DFT results

## bare Mo(110), hexafluoroacetylacetone (enol) adsorbed, 1.12 nm² cell
transition-state theory on rev-vdW-DF2//r2SCAN+rVV10 results
remark: this method missed its lab check on desorption
Arrhenius activation energy of molecular desorption (250 °C): 3.12 eV
log10 of the rate constant of molecular desorption in s⁻¹ (150 °C): -17.7
log10 of the rate constant of molecular desorption in s⁻¹ (250 °C): -10.5
log10 of the rate constant of molecular desorption in s⁻¹ (350 °C): -5.7
log10 of the rate constant of molecular desorption in s⁻¹ (450 °C): -2.3

## amorphous SiO2 with 4.1 OH per nm², bis(ethylcyclopentadienyl)ruthenium adsorbed on a full inhibitor layer of pivalic acid (bound by tBuCOOH + OH* → C5H9O2* + H2O; 2.8 per nm²), less one molecule per cell,, 1.45 nm² cell
transition-state theory on r2SCAN+rVV10 results
remark: not checked against measurements; one patch of a glass that a learned potential made; the slab has a lower form; with estimated vibrations
Arrhenius activation energy of molecular desorption (250 °C): 0.84 eV
log10 of the prefactor of molecular desorption in s⁻¹ (250 °C): 18.2
log10 of the rate constant of molecular desorption in s⁻¹ (150 °C): 8.2
log10 of the rate constant of molecular desorption in s⁻¹ (250 °C): 10.1
log10 of the rate constant of molecular desorption in s⁻¹ (350 °C): 11.4

## clean W(110), tetrakis(dimethylamido)hafnium adsorbed on a full inhibitor layer of methanesulfonic acid (bound by MeSO3H → CH3SO3* + ½ H2; 6.1 per nm²), 1.48 nm² surface unit cell
transition-state theory on r2SCAN+rVV10 results
remark: not checked against measurements; with estimated vibrations
Arrhenius activation energy of molecular desorption (250 °C): 0.68 eV
log10 of the prefactor of molecular desorption in s⁻¹ (250 °C): 19.1
log10 of the rate constant of molecular desorption in s⁻¹ (150 °C): 11.0
log10 of the rate constant of molecular desorption in s⁻¹ (250 °C): 12.5

## clean Ru(0001), RuO4 adsorbed on a full inhibitor layer of (dimethylamino)trimethylsilane (bound by SiMe3(NMe2) → SiC5H14N* + ½ H2; 1.9 per nm²), 1.57 nm² surface unit cell
transition-state theory on rev-vdW-DF2//r2SCAN+rVV10 results
remark: not checked against measurements; the inhibitors move aside, over an unknown barrier; with estimated vibrations
Arrhenius activation energy of molecular desorption (250 °C): 2.08 eV
log10 of the rate constant of molecular desorption in s⁻¹ (150 °C): -7.0
log10 of the rate constant of molecular desorption in s⁻¹ (250 °C): -2.3
log10 of the rate constant of molecular desorption in s⁻¹ (350 °C): 0.9

## a-Si3N4 with 4.3 NH2/nm² and 4.3 NH/nm², RuO4 adsorbed on a full inhibitor layer of 2,2,6,6-tetramethyl-3,5-heptanedione (enol) (bound by Hthd + NH2* → C11H19O2* + NH3; 1.7 per nm²), less one molecule per cell,, 1.16 nm² surface unit cell
transition-state theory on HSE06-D3(BJ)//r2SCAN+rVV10 results
remark: not checked against measurements; one patch of a glass that a learned potential made; the reference layer relaxed to a lower form; the slab has a lower form; with estimated vibrations
Arrhenius activation energy of molecular desorption (250 °C): 0.60 eV
log10 of the rate constant of molecular desorption in s⁻¹ (150 °C): 8.2
log10 of the rate constant of molecular desorption in s⁻¹ (250 °C): 9.6
log10 of the rate constant of molecular desorption in s⁻¹ (350 °C): 10.5

## amorphous HfO2 with 6.7 OH/nm², CF3COOH adsorbed, 1.19 nm² surface unit cell
transition-state theory on HSE06-D3(BJ)//r2SCAN+rVV10 results
remark: not checked against measurements; one patch of a glass that a learned potential made
Arrhenius activation energy of molecular desorption (250 °C): 1.04 eV
log10 of the rate constant of molecular desorption in s⁻¹ (150 °C): 5.8
log10 of the rate constant of molecular desorption in s⁻¹ (250 °C): 8.2
log10 of the rate constant of molecular desorption in s⁻¹ (350 °C): 9.8
log10 of the rate constant of molecular desorption in s⁻¹ (450 °C): 10.9